formula & space group & functional & remark & result \\
\hline
Y6AgGa5 & Cmmm & DFT (r2SCAN) & - & absorption of a small sphere in water (400 to 700 nm) 14 μm²/μm³; absorption of a small sphere in water (700 to 1350 nm) 3.4 μm²/μm³ \\
La8Co3Pd2 & C2/m & DFT (r2SCAN) & - & volume 30.1 Å³ per atom \\
V2ZnAl & P4/mmm & DFT (r2SCAN) & - & resistivity times mean free path along worst axis 19.4 ×10⁻¹⁶ Ω m² \\
Ba2Zn2In & Cmmm & DFT (r2SCAN) & - & volume 32.5 Å³ per atom \\
Sc4RuGa3 & Pmm2 & DFT (r2SCAN) & - & unscreened plasma energy of free electrons 3.13 eV; least unscreened plasma energy over polarisations 1.65 eV; lowest plasmon 14.13 eV; plasmonic quality −ε1/ε2 at 633 nm 0.16; sunlight absorbed by an opaque piece 43 %; daylight through a 10 nm film 30 % \\
Hg6Ge2O7 & C2/m & r2SCAN shifted to the HSE06 gap & - & refractive index at 589 nm (along b) 2.24; refractive index at 589 nm (at 4° from c) 2.29; refractive index at 589 nm (nearly perpendicular to the bc plane) 2.79 \\
LaNi4Cu & Cmmm & DFT (r2SCAN) & - & states at the Fermi level 0.73 per eV per atom \\
TaIr2Pd & P4/mmm & DFT (r2SCAN) & - & states at the Fermi level per eV per atom of its element (Ta 5d) 0.16; states at the Fermi level per eV per atom of its element (Ir 5d) 0.91; states at the Fermi level per eV per atom of its element (Pd 4d) 0.59 \\
MgVNi6 & P4/mmm & DFT (r2SCAN) & - & colour CIELAB (L*) 87; colour CIELAB (a*) -1; colour CIELAB (b*) 2; colour CIELAB (C*) 2 \\
HfTi2Pd4As4 & Pm & DFT (r2SCAN) & metallic, and in good metals electrons carry most of the heat & bulk over shear modulus 2.54; longitudinal sound speed 4.88 km/s; transverse sound speed 2.48 km/s; mean sound speed 2.78 km/s; Debye temperature 322 K; minimum lattice thermal conductivity 0.83 W/(m K) \\
Ba2Ga3Bi2 & C2/m & r2SCAN+rVV10 & - & formation energy -0.62 eV per atom \\
Rb2SnBr5Cl & I4mm & r2SCAN + spin-orbit coupling & - & valence split off energy 0.29 eV; valence spin splitting 0.00 meV; conduction spin splitting 0.00 meV; conduction spin splitting coefficient α 0.05 eV Å \\
Mg4PdAg2 & R-3m & DFT (r2SCAN) & - & absorption of a small sphere in water (400 to 700 nm) 25 μm²/μm³; absorption of a small sphere in water (700 to 1350 nm) 2.4 μm²/μm³ \\
V2CrIr2CuAl2 & P-4m2 & DFT (r2SCAN) & - & bulk modulus 199 GPa \\
Ba3In2Ga2 & Immm & DFT (r2SCAN) & - & mean Bader basin volume (Ba) 33.2 Å³; mean Bader basin volume (In) 46.1 Å³; mean Bader basin volume (Ga) 30.9 Å³ \\
Np(BH4)4 & P4_2/nmc & r2SCAN+rVV10 & - & other spins edge below the valence band top 1.26 eV; other spins edge above the conduction band bottom 0.94 eV \\
Li2PaWO6 & P-1 & DFT (r2SCAN) & - & bulk modulus 133 GPa \\
Mg4Ag2Ga & R-3m & DFT (r2SCAN) & - & bulk modulus 53 GPa \\
Mg4NiCu & P6_222 & DFT (r2SCAN) & - & plasma frequency 4.31 eV; rms Fermi velocity 5.59 ×10⁵ m/s; resistivity times mean free path 15.9 ×10⁻¹⁶ Ω m²; lowest plasma frequency 4.04 eV; highest plasma frequency 4.79 eV; resistivity times mean free path along best axis 13.7 ×10⁻¹⁶ Ω m² \\
PbMgHgF6 & P-31c & DFT (r2SCAN) & - & electron mass (in the ab plane) 0.80 m_e; electron mass (along c) 1.2 m_e \\
BaLaIr & P-3m1 & r2SCAN+rVV10 & - & interband ε2 (3 eV) 9.6; interband ε2 (5 eV) 6.1 \\
neodymium orthotantalate & P2/c & r2SCAN shifted to the HSE06 gap & 4f levels left out & onset of direct absorption at 1 per μm 5.99 eV; computed onset above band gap 0.40 eV; onset of direct absorption at 10 per μm 6.24 eV; direct absorption at 589 nm 0.00 per μm; efficiency of an ideal solar cell 0.5 μm thick by direct absorption 0.0 % \\
Sr2MgIn3Ga4 & P-4m2 & DFT (r2SCAN) & - & quadrupole coupling size (Mg) 5.35 MHz; highest NQR line (Mg) 1.60 MHz \\
Rb3KRh2O6 & C2/m & DFT (r2SCAN) & - & energy above hull 88 meV/atom; cohesive energy 3.76 eV/atom; density 3.77 g/cm³ \\